DFT results

r²SCAN+rVV10 predicts that a 3-atom Ru nucleus on low-cristobalite SiO2(101) carrying 4.9 Si-H surface species per nm² (most stable structure found, including reactions with the surface) (remark: this method missed its lab check; it reacts with the surface, and a lower structure may well be missing) has a cluster binding energy per atom vs. separated adatoms on the surface (positive = bound) of 1.62 eV, an excess energy per atom relative to the bulk metal of 2.92 eV and an E_bind per atom, free-atom reference (positive = stable) of 3.76 eV.
ωB97M-V//ωB97X-D3(BJ) gives gaseous Hf(O)H (name: hydridooxohafnium) an energy change on relaxation and rearrangement of the cation after vertical ionization of -0.25 eV and an anion relaxation energy (E_relaxed − E_neutral geometry) of -0.03 eV.
HSE06 on HSE06+D3(BJ) geometries predicts that a Hf atom (bonded to 6 O at 1.96 to 2.17 Å; 5.2 Å into the amorphous HfO2 from the interface) in a stack of a-HfO2/1L-WS2 heterostructure (remark: one small model of the interface) has a hafnium partial atomic charge (IAO scheme, ground state) of 1.50 e.
r2SCAN meta-GGA gives an O atom (bonded to 4 In; 3.40 Å from the defect) at an O vacancy (charge 0; the missing O was bonded to 3 In; nearest metals In at 1.8 Å, In at 1.8 Å, In at 2.1 Å, Ga at 3.6 Å and Zn at 3.7 Å) in amorphous In-Ga-Zn oxide (In:Ga:Zn = 3:1:2) (remark: not checked against measurements; a learned potential made the glass; with the core hole its sign may differ) an initial-state O 1s core-level binding energy shift relative to the O average in the defect-free film of 0.37 eV and an O 1s binding energy shift in the initial-state approximation, relative to the same atom without the defect of 0.03 eV.